Simulation summary

Task: estimate the PBEsol result for Mg4ZnO5 (space group I4/m).
Answer: ε(0) 12.5

Task: estimate the PBEsol result for MgIn2S4 (space group I-42m).
Answer: ε(0) 8.9

Task: estimate the PBEsol result for KZrF5 (space group Immm) (biaxially strained by -1% in the (001) plane).
Answer: ε(0) 8.3

Q: What does PBEsol give for MgSc2ZrN4 (space group I-42m)?
A: The ε(0) is 12.2.

Q: What does PBEsol give for Ba3Ti2O7 (space group Fmm2) (5 GPa)?
A: The ε(0) is 303.2.

Q: What does r2SCAN give for BaSrBi2S5 (space group Cm) ([100]–[010] shear strain: +3.6%)?
A: The ε(0) is 53.4.

Q: What does r2SCAN give for CsNa2SbSe4 (space group I-42m)?
A: The ε(0) is 7.2.

Task: estimate the PBEsol result for InAl3N4 (space group R3m) (remark: doubtful).
Answer: ε(0) 9.8

Q: What does N12 give for AgCdIrH6 (space group F-43m)?
A: The ε(0) is 27.4.

Q: What does r2SCAN give for Sr2AsBr (space group R-3m) (biaxially strained by +3.6% in the (0001) plane)?
A: The ε(0) is 13.1.

Task: estimate the PBEsol result for CsCuC2 (space group P4_2/mmc) (+0.75% [110] uniaxial strain).
Answer: ε(0) 7.3

Task: estimate the r2SCAN result for NaO (space group P-6m2).
Answer: ε(0) 6.3